First-principles data

compound; symmetry; case; theory; remark; result
clean Si(001)-2×1; -; band of the antisymmetric deformation of SnH3 bonded to Si (2 modes per cell) at the reacting site after the step SnH4(g) → SnH3* + H* (at the two atoms of one dimer (bare Si and bare Si)), 2.4 nm² cell; r²SCAN+rVV10; the product may have lower forms; "mean harmonic wavenumber weighted by IR intensity 707 1/cm; harmonic wavenumber after deuteration (H → D) 502 1/cm"
gas-phase dissociation CCl3I⁺ (in loosely held pieces) → CCl2I⁺ + Cl; -; -; ωB97M-V//ωB97X-D3(BJ); not checked against measurements; D(0 K) 1.40 eV
gas-phase dissociation Ti(MeCp)Br3⁻ → Ti(MeCp)Br2⁻ + Br; -; -; ωB97M-V//ωB97X-D3(BJ); "not checked against measurements; far from the other functionals"; D(0 K) 3.54 eV
Cu; Fm3̄m; Ag_Cu center, 108-atom host supercell; r2SCAN meta-GGA; -; "Bader charge on Ag -0.17 e; nearest Ag–Cu separation 2.59 angstrom; off-centre shift of silver relative to its lattice site 0.00 angstrom; CN(Ag) 12; Ω_rel 6.6 Å3; hydrostatic component of the elastic dipole, Tr(P)/3 6.7 eV"
formation of [Co(C₂H₂N₃)(H₂O)₅]⁺ from [Co(H₂O)₆]²⁺ and C₂H₂N₃⁻ with release of H₂O in aqueous solution; -; ligand, in any protonation state: 1,2,4-triazole; ωB97M-V/C-PCM//B3LYP-D4 with no outer waters; the same calculation in ωB97M-V/SMD missed its lab check; common logarithm of the equilibrium binding constant at 25 °C 12.2
ferroelectric Pca2_1 ZrO₂(111) film sandwiched between W-terminated WN(0001) electrodes under short-circuit conditions; -; t = 6 cation planes, WN (NiAs type) strained to film, abrupt, single-domain, P relative to Fm-3m fluorite, planes numbered along +P; r²SCAN+rVV10; not checked against measurements; "polar cation–anion offset (out of plane, cation plane no. 1) 0.20 angstrom; polar cation–anion offset (out of plane, cation plane no. 2) 0.21 angstrom; polar cation–anion offset (out of plane, cation plane no. 3) 0.20 angstrom; polar cation–anion offset (out of plane, cation plane no. 4) 0.20 angstrom; polar cation–anion offset (out of plane, cation plane no. 5) 0.20 angstrom; polar cation–anion offset (out of plane, cation plane no. 6) 0.23 angstrom"
the gas-phase dissociative electron attachment e⁻ + hmds → (CH3)2SiNSi(CH3)3⁻ + CH3; -; parent molecule: bis(trimethylsilyl)aminyl radical; PBE0-D3(BJ)//ωB97X-D3(BJ); not checked against measurements; thermodynamic threshold (T = 0 K) 1.12 eV
reaction IrO(EtCp)* → IrO* + (EtCp)* on Ir(211); -; -; RPBE//rev-vdW-DF2; no saddle, as the path falls straight to the products; proposed-path barrier height above the adsorbed initial state 0.24 eV
Ti₃P; P4₂/n; -; rev-vdW-DF2; not checked against measurements; "ΔGf(200 °C) in the harmonic approximation, relative to solid Ti and black P -0.860 eV/atom; ΔGf(300 °C) in the harmonic approximation, relative to solid Ti and black P -0.855 eV/atom; ΔGf(400 °C) in the harmonic approximation, relative to solid Ti and black P -0.850 eV/atom"
an O vacancy with added 2 H near the interface of amorphous Al2O3 on bixbyite In2O3(001); -; 5.2 Å into the amorphous Al2O3 from interface 1; HSE06 hybrid DFT; one site in one model; spin-only total magnetic moment of the supercell, charge state 0 0.00 μB
β-Si3N4(0001) with 6.0 NH2 and 6.0 NH per nm²; -; "etch step (*N)Si(OH)3 + HCOOH(g) → *NH + Si(OCHO)(OH)3(g) (HCOOH breaking the last Si-N back bond; once the site has reacted with 2 H2O), 1.50 nm² cell"; transition-state theory on HSE06-D3(BJ)//r²SCAN+rVV10; r2SCAN+rVV10 missed its lab check on barriers; "log10(rate/s⁻¹) per free site, from the gas at 1 Torr and 250 °C -9.0; log10(rate/s⁻¹) per free site, from the gas at 1 Torr and 600 °C -5.3; log10 of the surface reaction rate constant in s⁻¹ at 25 °C, from the adsorbed state -18.1; log10 of the surface reaction rate constant in s⁻¹ at 250 °C, from the adsorbed state -5.2; log10 of the surface reaction rate constant in s⁻¹ at 600 °C, from the adsorbed state 1.8"
amorphous In-Zn-O with In:Zn = 1:1; -; "O atom (bonded to 4 In; 3.98 Å from the defect) at interstitial H (charge +1; as a hydroxyl; nearest metals Zn at 2.3 Å, Zn at 2.5 Å, In at 2.6 Å, Zn at 2.9 Å and In at 2.9 Å)"; r2SCAN meta-GGA; "not checked against measurements; a learned potential made the glass; without the cell's charged background, about 0.2 eV higher per unit of positive charge; with the core hole its sign may differ"; "initial-state O 1s core-level shift (CLS) from the mean O binding energy in the defect-free film 0.42 eV; defect-induced initial-state shift in the O 1s binding energy of the same atom 0.01 eV"